First-principles data

decomposition of the NiCl adsorbate to Ni and Cl adatoms on aluminum-terminated NiAl(100) by rev-vdW-DF2 => Ni-Cl bond length in the transition state (breaking bond) 2.93 angstrom, imaginary frequency of the transition state (magnitude, rigid slab) 95 1/cm, q_ads(TS), net Bader charge -2.32 e, ZPVE correction to the forward barrier height -0.01 eV